Simulation summary

- diamond cubic Si, Cl-S pair (Cl(i)–S(Si)), charge 0, spin 1/2, about Cs symmetry, nucleus: Si with 1 Cl at 2.09 Å and 3 Si at 2.32 to 2.34 Å, 4.77 Å from the atom with the most spin: r²SCAN on HSE06 geometries net spin on the atom (in its Voronoi cell) 0.056 electrons
- non-crystalline In–Ga–Zn oxide with [In]:[Ga]:[Zn] = 2:2:1, In atom (bonded to 6 O; 2.75 Å from the defect) at interstitial H (charge +1; as a hydroxyl; nearest metals Zn at 2.3 Å, In at 2.5 Å, Zn at 2.6 Å, In at 2.6 Å and In at 2.8 Å): r2SCAN (remark: not checked against measurements; a learned potential made the glass; without the cell's charged background, about 0.2 eV higher per unit of positive charge; with the core hole its sign may differ) initial-state In 1s binding-energy shift (relative to its element's mean in the defect-free film) -0.31 eV, initial-state In 1s binding-energy shift (relative to the same atom without the defect) 0.07 eV
- gas-phase reaction GaBr3(thf) → GaBr3 + THF, thf: tetrahydrofuran: a collision-limit estimate on r²SCAN-D4//PBE0-D3(BJ) (remark: not checked against measurements) log10 of an upper bound on the high-pressure rate constant in s⁻¹ (200 °C) 6.8, log10 of an upper bound on the high-pressure rate constant in s⁻¹ (300 °C) 8.8, log10 of an upper bound on the high-pressure rate constant in s⁻¹ (400 °C) 10.2
- α-quartz SiO2, Au replacing Si (AuSi), total magnetization (μB): 1 for q = -2, 0 for q = -3, metastable minimum for q = -2: HISS (remark: an unsure charge correction; such values missed their lab check) vertical photoionization energy (electron release from charge -3) 2.97 eV, vertical emission energy if radiative (hole capture at charge -3) 6.00 eV
- gaseous BClI, name: chloroiodoboron: ωB97X-D3(BJ) zero-point energy 0.105 eV
- cubic Rh (Fm-3m), Al-Al pair (Al on Rh's site), cell with 108 lattice sites, actual separation 2.82 Å, nominal site separation 2.69 Å, 4 mutual host neighbours: PBEsol on rescaled r²SCAN geometries (remark: the same calculation in r2SCAN missed its lab check on indium's pairs in Cu and Ag) binding energy (positive if they attract) -0.168 eV
- gaseous Zn(vinyl)2⁺, doublet, cation of: divinylzinc: ωB97X-D3(BJ) Hirshfeld charge on the Zn atom 0.64 e, least positive Hirshfeld charge on one vinyl ligand -0.06 e, most positive Hirshfeld charge on one vinyl ligand 0.42 e, Hirshfeld spin population on the Zn atom 0.07, lowest Hirshfeld spin population on one vinyl ligand 0.06, highest Hirshfeld spin population on one vinyl ligand 0.87
- Co_3 cluster on the clean Ti-terminated TiN(111) surface, most stable configuration found, no reaction with the surface: PBEsol (remark: the same calculation in r2SCAN+rVV10 missed its lab check; includes a change of the slab's own moment; the program warned about an electronic state; the slab's magnetism may be an artefact; its magnetic state differs between methods) binding energy per atom against isolated adatoms (positive if bound) 0.14 eV, energy to detach one atom as an isolated adatom 0.30 eV
- aqueous cleavage of the Si-N bond of Si(OSi(OH)3)(OH)2-NHSiH3 (a cluster model of nitride with silica on it) by F⁻, 3 added explicit waters, c(etchant) = 1 mol/L, along the associative path: ωB97M-V/SMD//B3LYP-D4 (remark: this method missed its lab check; ωB97M-V's Si-N barriers are far below those from measured etch rates) Gibbs energy barrier at 25 °C (largest rise from the reactants or any minimum reached first) 55.4 kJ/mol, log10 of the Eyring rate per bond in s⁻¹ (25 °C, 1 mol/L of etchant) 3.1, log10 of the second-order Eyring rate constant per bond in L mol⁻¹ s⁻¹ (25 °C, dilute limit) 3.1
- non-crystalline In–Ga–Zn oxide with [In]:[Ga]:[Zn] = 2:3:1, O atom (bonded to 1 In and 2 Ga at 1.82 to 2.20 Å), sample 1, generated by quenching, no defect introduced: HSE06 on r²SCAN geometries (remark: such values missed their lab check; a learned potential made the glass) quadrupole coupling C_Q of ¹⁷O 4.94 MHz
- Ni adatom on a freestanding 2H-MoTe2 monolayer: HSE06 (remark: the same atoms are lower as another defect; such sites, shapes and spins missed their lab check) net spin moment (charge +1) 1 μB, distance from the Ni atom to its nearest neighbour, Te (charge +1) 2.48 Å, height of the Ni atom above the sheet's outer atomic plane (charge +1) 1.24 Å, Bader charge of the Ni atom (charge +1) 0.31 e, net spin moment (charge 0) 0.0 μB, distance from the Ni atom to its nearest neighbour, Te (charge 0) 2.36 Å
- bare TiSi2 (001) substrate (C54 phase), Al atom (bonded to 3 C, and to Si and Ti of the surface) of intact adsorbed AlEt3, surface coverage 0.64 nm⁻²: RPBE ΔSCF on r²SCAN+rVV10 geometries (remark: not checked against measurements; the thin slab distorts; the surface is metastable, as it has a lower form) core-level Al 2p3/2 binding-energy shift (relative to Al bonded to 3 C in gaseous AlEt3, after adding the adsorbate-free surface's work function) -2.78 eV